DFT results

Crystal & Case & Theory & Remark & E_ads of the molecule (negative = bound) [eV] \\
\hline
clean W(110) & HfCl4 adsorbed on a full inhibitor layer of p-toluidine (bound by toluidine → C7H8N* + ½ H2; 2.0 per nm²), less one molecule per cell,, 1.48 nm² of surface per supercell & rev-vdW-DF2//r²SCAN+rVV10 & not checked against measurements & -3.23 \\
methyl-terminated amorphous SiO2 with residual OH (2.8 Si-CH3 and 1.4 OH per nm²), a model of SiOCH & NH3 adsorbed on a full inhibitor layer of bis(dimethylamino)dimethylsilane (bound by SiMe2(NMe2)2 + H* → SiC4H12N* + C2H7N; 0.7 per nm²), 1.45 nm² of surface per supercell & HSE06-D3(BJ)//r²SCAN+rVV10 & r2SCAN+rVV10 missed its lab check on layers' densities and losses; one patch of a glass that a learned potential made; the slab may have a lower form & -0.36 \\
amorphous Al2O3 film surface with an areal OH density of 7.2/nm² & dichlorodimethylsilane adsorbed, 1.11 nm² of surface per supercell & ωB97M-V//r²SCAN+rVV10 & not checked against measurements; one patch of a glass that a learned potential made; the slab has a lower form & -0.95 \\
clean Ru(0001) & tetrakis(tert-butoxo)hafnium adsorbed on a full inhibitor layer of aniline (bound by aniline → C6H6N* + ½ H2; 1.9 per nm²), less one molecule per cell,, 1.57 nm² of surface per supercell & r²SCAN+rVV10 & not checked against measurements & -1.79 \\
NH2/NH-terminated amorphous Si3N4 (4.3 NH2/nm², 4.3 NH/nm²) & MoCl5 adsorbed on a full inhibitor layer of butanoic acid (bound by nPrCOOH + NH2* → C4H7O2* + NH3; 4.3 per nm²), less one molecule per cell,, 1.16 nm² of surface per supercell & r²SCAN+rVV10 & not checked against measurements; one patch of a glass that a learned potential made; the slab has a lower form & -1.01 \\
bare TiN(100) surface & tetrakis(dimethylamido)molybdenum adsorbed on a full inhibitor layer of butanethiol (bound by BuSH → C4H9S* + ½ H2; 5.6 per nm²), less one molecule per cell,, 1.78 nm² of surface per supercell & rev-vdW-DF2//r²SCAN+rVV10 & not checked against measurements; its electronic state is in doubt; the reference layer relaxed to a lower form & -0.66 \\